First-principles data

| crystal | case | theory | remark | ¹⁷O C_Q [MHz] |
|---|---|---|---|---|
| amorphous form of InGaZnO4 | O atom (bonded to 3 In and 1 Ga; 3.47 Å from the defect) at interstitial H (charge +1; as a hydroxyl; nearest metals In at 2.5 Å, In at 2.7 Å, Ga at 2.7 Å, Ga at 2.9 Å and In at 3.1 Å) | HSE06 on r2SCAN geometries | such values missed their lab check; a learned potential made the glass | -2.51 |